First-principles data

We ran r2SCAN on HSE06 geometries on Rh in an interstitial position (Rh_i) in 4H-carborundum (space group No. 186) (4H polytype, charge 0, spin 1/2, about C1 symmetry, nucleus: Si with 3 C at 1.84 to 1.99 Å and 1 Rh at 2.14 Å, 2.66 Å from the atom with the most spin) (remark: the isotropic part lacks core polarization) and found that its ²⁹Si a_iso is -31.7 MHz and its ²⁹Si anisotropic HFCC A_aniso (A∥ = A_iso + 2A_aniso) is -4.89 MHz.
When a S–S defect pair (SSi–SSi) in diamond cubic elemental silicon (charge +1, spin 1/2, about D3d symmetry, nucleus: Si with 4 Si at 2.35 to 2.37 Å, 3.8 Å from the atom with the most spin, mean of 12 alike) is calculated with HSE06 (remark: probably depends on the cell's size; sensitive to the k-mesh; the isotropic part lacks core polarization), the ²⁹Si a_iso is -12.5 MHz and the ²⁹Si anisotropic HFCC A_aniso (A∥ = A_iso + 2A_aniso) is -0.52 MHz.